Computed values

* CaNi4Au8 (space group C2/m), Ga substituting for Au (14-fold site), 1 in 16: r2SCAN+SOC (remark: doubtful: it includes the strain energy of another functional's geometry) substitution energy -0.33 eV
* W3Si5C8 (space group Pm, No. 6), substitutional B on the C site (site 7 of 8), substituted fraction x = 1/16: HSE06 substitution energy 0.40 eV
* In4Ga3P6As (space group R3m, No. 160), substitutional Ge on the Ga site (site 1 of 3), substituted fraction x = 1/9: r2SCAN (remark: doubtful) substitution energy 1.52 eV
* intermetallic Mg2Zn3Ga4 (space group Fmmm, No. 69), substitutional Cu on the Ga site, substituted fraction x = 1/16: PET-OMat-S (machine-learned potential) substitution energy -0.07 eV
* beryllium mercury telluride BeHg5Te6 (space group Cm, No. 8), substitutional Ag on the Hg site (site 1 of 3), substituted fraction x = 1/15: PET-OMat-S+D3(BJ) (machine-learned potential) substitution energy 0.24 eV
* ZrNb2WN4 (space group P3m1), Mo substituting for Nb (site 1 of 2), 1 in 8: PBEsol substitution energy 1.80 eV
* magnesium ruthenium iridium germanide MgRuIrGe (space group F-43m, No. 216), substitutional Ca on the Mg site, substituted fraction x = 1/8: TM (remark: doubtful: it includes the strain energy of another functional's geometry) substitution energy 1.31 eV
* intermetallic Nb4Cu3 (space group Cmmm, No. 65), substitutional Mo on the Nb site (15-fold site), substituted fraction x = 1/16: PET-OMat-S (machine-learned potential) substitution energy 0.53 eV
* pyrite-type MgO2, substitutional Ca on the Mg site, substituted fraction x = 1/16: HSE06 (remark: doubtful: it includes the strain energy of another functional's geometry) substitution energy -0.09 eV
* intermetallic MgZr2 (space group C2/m, No. 12), substitutional Sc on the Zr site, substituted fraction x = 1/24: r2SCAN+SOC (remark: doubtful: it includes the strain energy of another functional's geometry) substitution energy -0.23 eV
* Ti2Pd2InSb (space group Fdd2), Sn substituting for In, 1 in 4: r2SCAN+D3(BJ)-ATM (remark: doubtful: it includes the strain energy of another functional's geometry) substitution energy -0.11 eV
* Sr2Pd3ZnSi4 (space group C222), Pb substituting for Si (site 3 of 3), 1 in 12: MACE-MPA-0 (machine-learned potential) substitution energy 0.29 eV
* BaIrNiCu (space group R3m), Ag substituting for Ir, 1 in 8: r2SCAN substitution energy 0.47 eV
* Y3O4Cl (space group Cmcm, No. 63), substitutional S on the O site (site 1 of 3), substituted fraction x = 1/16: LDA (remark: doubtful: it includes the strain energy of another functional's geometry) substitution energy 3.21 eV
* titanium tantalum silicide TiTaSi (space group P31m, No. 157), substitutional As on the Si site (6-fold site), substituted fraction x = 1/9: BEEF-vdW (remark: doubtful: it includes the strain energy of another functional's geometry) substitution energy 0.22 eV
* In3AlP4 (space group I-42m), Pb substituting for In (site 1 of 2), 1 in 12: PBEsol substitution energy 1.49 eV